transition-state theory on r2SCAN+rVV10 gives the etch step (*O)2SiF2 + F(g) → (*O)SiF3 + *O• (F• breaking the Si-O back bond, from the Si side; once the site has reacted with 1 HF) on alpha-cristobalite SiO2 (101) surface bearing 4.9 F per square nanometre (periodic surface cell, 1.63 nm² in area) (remark: this method missed its lab check on barriers; a barrierless path may exist; semilocal DFT tends to lower or remove radicals' barriers) a log10 of the rate constant (s⁻¹) from the adsorbed state at 25 °C of 11.1, a log10 of the rate constant (s⁻¹) from the adsorbed state at 250 °C of 11.5 and a log10 of the rate constant (s⁻¹) from the adsorbed state at 600 °C of 11.7.
transition-state theory on r2SCAN+rVV10 gives the reaction F* + H* → HF(g) (recombinative desorption) at the two atoms of one dimer (Si-F and Si-H) on otherwise Cl-passivated Si(001)-(2 × 1) surface (simulation box cross-sectional area: 2.36 nm2) (remark: this method missed its lab check on barriers; the products lie above the transition state; the saddle may be that of another motion) a log₁₀ k at 400 °C (barrier crossing, k in s⁻¹) of -7.4, a log₁₀ k at 600 °C (barrier crossing, k in s⁻¹) of -2.4, a log₁₀ k at 800 °C (barrier crossing, k in s⁻¹) of 0.8 and a log₁₀ k at 1000 °C (barrier crossing, k in s⁻¹) of 2.9.
transition-state theory on HSE06-D3(BJ)//r2SCAN+rVV10 predicts that the etch step (*NH)2(*O)Si(OH) + HF(g) + H2O(g) → (*NH)2SiF(OH) + *OH + H2O(g) (HF breaking the Si-O back bond, with H2O as the proton's relay) on amorphous Si2N2O surface bearing 1.7 NH2 groups, 3.4 OH groups and 3.4 NH groups per square nanometer (Si site with initial bond lengths Si-O 1.62, 1.66 Å and Si-N 1.70, 1.73 Å, breaking the 1.66 Å bond, 1.18 nm² cell) (remark: r2SCAN+rVV10 missed its lab check on barriers; a lower path may exist; its edge-sharing tetrahedra may be unusually reactive; one patch of a glass that a learned potential made; one site of one small amorphous model; the surface is metastable, as it has a lower form) has a log10 of the rate constant in s⁻¹ for reaction from the adsorbed state at 25 °C of -30.0, a log10 of the rate constant in s⁻¹ for reaction from the adsorbed state at 250 °C of -12.2 and a log10 of the rate constant in s⁻¹ for reaction from the adsorbed state at 600 °C of -2.7.
transition-state theory on HSE06-D3(BJ)//r2SCAN+rVV10 predicts that the reaction H2O → OH* + H* (dissociative adsorption) on clean anatase TiO2 (101) surface (simulation box cross-sectional area: 1.16 nm2) (remark: r2SCAN+rVV10 missed its lab check on barriers) has a log10 of the rate constant (s⁻¹) for reaction from the adsorbed state at 400 °C of 7.5.